triclinic Mo$_2$Cu$_3$O$_9$ in P$\bar{1}$, No. 2 by r²SCAN+DMFT at 600 K, paramagnetic → maximum instantaneous local moment along a single axis (DMFT) 0.93 μB, largest screened local moment along one axis from paramagnetic DMFT 0.83 μB